We ran r2SCAN meta-GGA on cubic NbTc2Ga [#225] and found that its formation energy per atom is -0.28 eV per atom. We ran r2SCAN meta-GGA on LiThMnGe2 [P42/mmc] and found that its formation energy per atom is -0.61 eV per atom. When SnBi2 [R-3m] is calculated with r2SCAN meta-GGA, the formation energy per atom is 0.06 eV per atom. We ran r²SCAN+U on trigonal Ba3MnNb2O9 [#164] and found that its formation energy per atom is -3.16 eV per atom. We ran rev-vdW-DF2 on rhombohedral LiZrNF2 [#160] and found that its formation energy per atom is -2.57 eV per atom. When monoclinic MnH2CPO6 [#12] is calculated with r²SCAN+U, the formation energy per atom is -1.81 eV per atom. We ran r²SCAN+rVV10 on monoclinic MnCrSeS [#8] and found that its formation energy per atom is -0.87 eV per atom. We ran r2SCAN meta-GGA on Be3N2 [Ia-3] and found that its formation energy per atom is -1.22 eV per atom. When it is measured, the formation enthalpy is -133.4 kcal/mol, or -1.157 eV/atom (298.15 K). We ran r2SCAN meta-GGA on Ba3Mo2O5I2 [I4/mmm] and found that its formation energy per atom is -2.23 eV per atom. We ran r2SCAN meta-GGA on monoclinic La2Os3B5 [#5] and found that its formation energy per atom is -0.54 eV per atom. When KNaS [P4/nmm] is calculated with r2SCAN meta-GGA, the formation energy per atom is -1.29 eV per atom. We ran r²SCAN+rVV10 on 2H-GdI2 and found that its formation energy per atom is -1.53 eV per atom.